Ge on P's site in BaCuSi2P3 (P21/m) (site 4f at 0.38 0.55 0.25) was studied in r²SCAN with HSE06 band edges (remark: further charges may be stable), where its emission FWHM at 300 K for electron capture in charge state 0 equals 0.25 eV.
Within r²SCAN with HSE06 band edges, Ti on Mg's site in MgZn7Se8 (F-43m) (remark: further charges may be stable) is found to have an emission linewidth at 300 K for hole capture by the 0 charge state of 0.33 eV.